[HSE] Hf2ZrNi4Si4 (Immm), +1% uniaxial strain along [001]: density of states within about 0.4 eV of the Fermi energy = 0.245 states/eV per atom, strain energy per atom = 1.502 meV atom⁻¹, uniaxial stress σ (positive in tension) = 3.191 GPa